formula	symmetry	case	method	remark	result
hafnon (hafnium silicate)	-	pair made of substitutional phosphorus on the silicon site and substitutional phosphorus on the silicon site, charge state 0, C1 symmetry	PBEsol at r2SCAN's lattice	the structure may be metastable in r2SCAN	mean P–O distance over 4 neighbors of the defect P with the shorter nearest-O distance 1.549 Å; mean bond length d_P–O over 3 bonds of the defect P whose shortest bond to O is the longer of the two 1.595 Å
ordered Hf0.5Zr0.5O2	Pc, #7	pair made of substitutional aluminum on the zirconium site and substitutional carbon on the oxygen site, ferroelectric orthorhombic phase with alternating (001) planes of Hf and Zr, q = 0, S = 1/2, at the O site neighboring 1 Hf and 2 Zr at 2.11 Å on average, near-C1 symmetry	DD-PBE0 on HSE06 geometries	-	total spin-up minus spin-down population of the Al atoms 0.01 electrons; total spin-up minus spin-down population of the C atoms 0.75 electrons; total spin-up minus spin-down population of the Hf atoms 0.01 electrons; total spin-up minus spin-down population of the O atoms 0.20 electrons; total spin-up minus spin-down population of the Zr atoms 0.02 electrons
4H-silicon carbide	P63mc, #186	substitutional technetium on the silicon site, 4H, charge +1, S = 1, quasi-cubic Si site, approx. C_3v symmetry	HSE	-	total spin-up minus spin-down population of the C atoms 0.17 electrons; total spin-up minus spin-down population of the Si atoms 0.26 electrons; total spin-up minus spin-down population of the Tc atoms 1.57 electrons
hcp Ru Σ7 (21-30)[0001] symmetrical tilt grain boundary with Hf impurity	-	solute swapped for a Ru atom 2.3 Å from the plane of the boundary, one per 0.61 nm² of boundary area	r²SCAN	this method missed its lab check	segregation energy relative to a substitutional site in bulk Ru (negative = favorable segregation) -0.79 eV
single cobalt adatom on Al(111) whose surface layer is a quarter Zn	-	-	r2SCAN+rVV10	not checked against measurements; a lower site may have been missed; the adatom is metastable, as it's lower once it enters or rearranges the surface; functionals disagree on its spin; the added element's arrangement is assumed	E_a for hopping along the fast-diffusion direction 0.183 eV
hydrogen interstitial defect in amorphous In-Ga-Sn oxide of metal composition In:Ga:Sn = 4:1:1	-	-	HISS	a learned potential made the glass; not checked against measurements	σ[ε(+1/-1)] over sites (q = -1: hydride only) 0.27 eV
the reaction Ti(N(CH3)2)4* → Ti(CH3NCH2)(N(CH3)2)3* + H* on Si/Ti-terminated Ti5Si3(0001)	-	-	harmonic transition-state theory on optB88-vdW//rev-vdW-DF2	the same calculation in rev-vdW-DF2 missed its lab check on barriers; the program warned about an electronic state	log10 k_f(200 °C) in s⁻¹ 6.3; log10 k_f(300 °C) in s⁻¹ 7.3; log10 k_f(400 °C) in s⁻¹ 8.0; log10 of the reverse rate constant in s⁻¹ at 300 °C, per site at unit coverages -2.5; log10 of the reaction probability per gas-surface collision at 300 °C 0.0
gaseous Co(NH2)(iPr-amd)	-	name: amido(N,N'-diisopropylacetamidinato)cobalt	r2SCAN-D4//ωB97X-D3(BJ)	not checked against measurements	vertical electron affinity 0.36 eV; adiabatic EA 0.55 eV; E(neutral) − E(anion) at the anion's equilibrium geometry 1.09 eV
one Sc atom on free-standing monolayer 1T-HfS2 with one S vacancy in the upper face	-	where it lands from below	r2SCAN+rVV10	the spin state depends on the k-mesh	Sc magnetic moment (Hirshfeld) 0.37 μB; N↑ − N↓ 3 μB
interstitial Co in a-SiOₓ with stoichiometry parameter x = 1.5	-	ε_F = E_g/2, referenced to the VBM	PBEsol on r2SCAN geometries	not checked against measurements; the glass is a bond-switching model; no lower charge was tried	preferred charge state -1 e
Si(OH)2F-OSiH3 + H2O in water, first intermediate of Si-O bond hydrolysis (cluster model of SiO2)	-	2 further explicit waters, in pure water, associative path; at this point: adduct	B3LYP-D4/C-PCM	-	length of the Si–O bond to the leaving group 1.648 Å
bixbyite indium oxide	-	pair made of substitutional nitrogen on the oxygen site and substitutional tin on the indium site, charge +1, spin 1/2, on the In site with 6 O at a mean 2.18 Å, about C1 symmetry, nucleus: Sn with 5 O at 2.07 to 2.11 Å and 1 N at 2.12 Å, part of the defect, 2.12 Å from the atom with the most spin	r2SCAN on HSE06 geometries	the isotropic part lacks core polarization	isotropic ¹¹⁹Sn hyperfine coupling constant A_iso 351 MHz; anisotropic ¹¹⁹Sn hyperfine coupling constant b (A∥ = a + 2b) 8.60 MHz